DFT results

Compound; System; Method; Electronic energy of the triplet relative to the singlet [eV]
gaseous Pt(OH)(dmap); name: (1-dimethylamino-2-propoxo)(hydroxo)platinum; PBE0-D3(BJ)//ωB97X-D3(BJ); 0.36
gaseous Ni(Me-amd)2; name: bis(N,N'-dimethylacetamidinato)nickel; PBE0-D3(BJ)//ωB97X-D3(BJ); 0.21